| crystal | space group | case | functional | remark | result | experimental value |
|---|---|---|---|---|---|---|
| AgLiS | Cmcm | - | rSCAN | doubtful: it includes the strain energy of another functional's geometry | formation energy from the elements -0.7 eV atom⁻¹ | - |
| CuIn | R-3m | - | LDA | - | DOS within ~0.2 eV of E_F 0.398 states/eV per atom | - |
| Ca2AlTaO6 | I4/m | -3% uniaxial strain along [100], other dimensions held | LDA | - | theoretical E_gap 4.0 eV | - |
| ordered Al₀.₇₅Ga₀.₂₅Sb₀.₅As₀.₅ | Cmm2 | under biaxial strain of +3.6% in the (001) plane | PBEsol | doubtful: the gap is so narrow that the bands may be inverted | average electron effective mass 0.12 m₀ | - |
| GeSi₂O₆ | C222 | under biaxial strain of +1.5% in the (001) plane | rigid-ion Morse (force field) | - | mean atomic volume 15 A^3/atom | - |
| TeSe | C2 | ordered, space group C2, 33% unlike pairs | PBEsol | - | energy relative to the C2 ordering with 100% unlike pairs 49.27 meV/atom | - |
| AlB7N8 | Cmm2 | -1.5% uniaxial strain along [100] | GLLB-SC | - | theoretical E_gap 6.9 eV | - |
| 27R-SiC | - | under uniaxial strain of +2.4% in the [11̄00] direction | PBEsol | - | strain energy per atom 8.290 meV/atom; applied uniaxial stress (σ > 0 for tension) 10.88 GPa | - |
| ordered InSbSe₀.₅Te₂.₅ | Cm | - | r2SCAN+D3(BJ) | - | DOS within ~0.2 eV of E_F 0.225 states/eV per atom | - |
| TiNbRu₂ | P4/mmm | - | MACE-MPA-0 (machine-learned potential) | - | wavenumber of the lowest-lying optical phonon at the Brillouin zone centre (negative if imaginary) 108.0 cm-1 | - |
| Hf₄CoCu | C2/m | under uniaxial strain of -1.5% in the [010] direction | PBE | - | mean atomic volume 18 A^3/atom | - |
| CsCl-type RhFe | - | - | PW91 | - | magnetic moment per atom 2.1 μB per atom | saturation moment per atom 1.85 μB (CsCl-type, polycrystal, 52.0 at.% Rh; high-temperature ferromagnetic phase, extrapolated to 0 K, magnetization) |
| MnRu3 | P4/mmm | - | PET-OMat-S (machine-learned potential) | - | isotropic shear modulus μ (Hill approximation) 136.2 GPa; isotropic Young's modulus in the Voigt–Reuss–Hill (VRH) scheme 297.2 GPa; elastic stiffness c11 345.9 GPa; elastic stiffness c12 -32.89 GPa; elastic stiffness c13 59.04 GPa; elastic stiffness c33 229.7 GPa | - |
| TaMo₂C₃ | P6̄m2 | - | PBEsol | doubtful: it includes the strain energy of another functional's geometry | formation energy from the elements -0.2 eV atom⁻¹ | - |
| MoSTe | Cm | +4.5% uniaxial strain along [001], other dimensions held | PBE+D3(BJ) | - | strain energy per atom 18.22 meV/atom; applied uniaxial stress (σ > 0 for tension) 6.031 GPa | - |
| ordered Sn₀.₂₅Si₀.₇₅O₂ | P2/m | uniaxial ε_[001] = +1.5%, ε_⊥ = 0 | vdW-DF | - | average electron effective mass 0.46 m₀ | - |